We ran DFT (LDA) on InAlN2 (space group Pna21) and found that its harmonic average of the effective mass of holes over crystal directions is 0.529 m_0.
When the magnesium indium aluminum oxide MgInAlO4 (space group R3m) is calculated with DFT-PBE, the harmonic average of the effective mass of holes over crystal directions is 2.573 m_0.
When alpha-Si3N4 (shear strain of +5.4% between the [0001] and [1-100] directions) is calculated with DFT-PBEsol (remark: doubtful), the harmonic average of the effective mass of holes over crystal directions is 1.361 m_0.
We ran DFT-r2SCAN on In2Ge2O7 (space group Fd-3m) (+2.4% isotropic strain within the (001) plane) (remark: doubtful) and found that its harmonic average of the effective mass of holes over crystal directions is 1.144 m_0 and its E_strain is 15.82 meV/atom.
When the sodium platinum oxide Na2PtO3 (space group Fddd) (-3% isotropic strain within the (001) plane) is calculated with DFT-PBE, the harmonic average of the effective mass of holes over crystal directions is 1.950 m_0, the E_strain is 13.98 meV/atom and the ⟨σ∥⟩ (tension positive) is -6.468 GPa.
We ran PBE+D3 on a free-standing 2D crystal of ordered In0.75Ga0.25S and found that its harmonic average of the effective mass of holes over crystal directions is 4.553 m_0.
We ran DFT-PBEsol on the lutetium aluminum oxide LuAl3O6 (space group R3) and found that its harmonic average of the effective mass of holes over crystal directions is 2.373 m_0, its shear modulus (VRH average) is 107.8 GPa, its polycrystalline Young's modulus (Hill) is 274.5 GPa, its c11 is 388.2 GPa and its c12 is 167.6 GPa.
We ran DFT (LDA) on Li2CdSiSe4 (space group I-4) and found that its harmonic average of the effective mass of holes over crystal directions is 0.882 m_0.
We ran DFT-PBE on ordered Hf0.25Zr0.5Ti0.25O2 (space group I-42m) (+3% uniaxial deformation along [100]) and found that its harmonic average of the effective mass of holes over crystal directions is 1.698 m_0.
We ran PBE+rVV10L on ordered Cd0.5Zn0.5Te (space group R3m) (+2% isotropic strain within the (0001) plane) and found that its harmonic average of the effective mass of holes over crystal directions is 0.202 m_0.
We ran WC on NaCuH2Te2 (space group Pccm) and found that its harmonic average of the effective mass of holes over crystal directions is 0.674 m_0.
When ordered Ge0.5Si2.5N4 (space group Pm) (+1.5% uniaxial deformation along [010]) is calculated with GFN1-xTB (tight binding), the harmonic average of the effective mass of holes over crystal directions is 1.801 m_0, the E_strain is 2.484 meV/atom and the uniaxial normal stress (compression negative) is 4.559 GPa.
When Sb2SSeI2 (space group P21/m) is calculated with PBE+D3(BJ), the harmonic average of the effective mass of holes over crystal directions is 1.219 m_0.
We ran DFT-PBE on zinc-blende AlN (+1% isotropic strain within the (111) plane) and found that its harmonic average of the effective mass of holes over crystal directions is 0.641 m_0, its E_strain is 3.062 meV/atom and its ⟨σ∥⟩ (tension positive) is 4.586 GPa.
We ran PBE+D3 on ordered In0.5Ga0.5P0.625As0.375 (space group Cm) and found that its harmonic average of the effective mass of holes over crystal directions is 0.072 m_0.
In the lab, unstrained SiC (3C, F-43m) shows a hole mass of 0.45 m_e. When 3C-SiC (space group F-43m) (+1.5% isotropic strain within the (111) plane) is calculated with PBE+D3, the harmonic average of the effective mass of holes over crystal directions is 0.500 m_0, the E_strain is 7.531 meV/atom and the ⟨σ∥⟩ (tension positive) is 8.266 GPa.
We ran DFT-PBE on ordered Cd0.5Zn0.5WO4 (space group P2) (-1.2% uniaxial deformation along [100]) (remark: doubtful) and found that its harmonic average of the effective mass of holes over crystal directions is 1.622 m_0.
When the indium gallium scandium nitride InGa4ScN6 (space group Cm) is calculated with DFT-PBEsol, the harmonic average of the effective mass of holes over crystal directions is 0.518 m_0.
We ran WC on ordered MgS0.5Se0.5 (space group P4/mmm) (+1.5% uniaxial deformation along [110]) and found that its harmonic average of the effective mass of holes over crystal directions is 0.399 m_0.
When the cesium bismuth tantalum chloride Cs4BiTaCl12 (space group R-3m) is calculated with PBE+D3(BJ), the harmonic average of the effective mass of holes over crystal directions is 2.770 m_0.
We ran DFT (LDA) on Ga4Al3Sb7 (space group R3m) and found that its harmonic average of the effective mass of holes over crystal directions is 0.083 m_0.
We ran DFT-PBEsol on InAl4BN6 (space group P3m1) and found that its harmonic average of the effective mass of holes over crystal directions is 0.740 m_0.
We ran GLLB-SC on the cadmium gallium lead oxide CdGa2PbO6 (space group R-3) (at 3 GPa) (remark: doubtful) and found that its harmonic average of the effective mass of holes over crystal directions is 2.109 m_0.
When Mg2PCl (space group P-6m2) is calculated with DFT (LDA) (remark: doubtful), the harmonic average of the effective mass of holes over crystal directions is 0.554 m_0.
When the indium scandium gallium nitride InSc5GaN7 (space group Cm) is calculated with DFT (LDA), the harmonic average of the effective mass of holes over crystal directions is 0.647 m_0.
When Mg2STe (space group P4/mmm) is calculated with DFT-PBEsol, the harmonic average of the effective mass of holes over crystal directions is 0.350 m_0.
As measured, unstrained TiO2 (anatase, I41/amd) has a hole mass of 0.8 m_e. When TiO2(B) (+1.5% isotropic strain within the (100) plane) is calculated with GFN1-xTB (tight binding) (remark: doubtful), the harmonic average of the effective mass of holes over crystal directions is 4.833 m_0.
We ran PBEsol+D3(BJ) on Li4OS (space group P-43m) and found that its harmonic average of the effective mass of holes over crystal directions is 1.786 m_0.
When tetragonal BiOBr (+0.8% isotropic strain within the (001) plane) is calculated with PBE+D3(BJ), the harmonic average of the effective mass of holes over crystal directions is 1.087 m_0, the E_strain is 1.073 meV/atom and the ⟨σ∥⟩ (tension positive) is 1.050 GPa.
We ran DFT-r2SCAN on the tin scandium tantalum oxide Sn2ScTaO6 (space group Fm-3m) (at 20 GPa) and found that its harmonic average of the effective mass of holes over crystal directions is 0.364 m_0.
We ran DFT-PBE on M'-YTaO4 and found that its harmonic average of the effective mass of holes over crystal directions is 2.057 m_0.
We ran revTPSS on the barium titanium zirconium oxide Ba3Ti2ZrO9 (space group Cmmm) (-0.8% isotropic strain within the (001) plane) (remark: doubtful) and found that its harmonic average of the effective mass of holes over crystal directions is 1.242 m_0.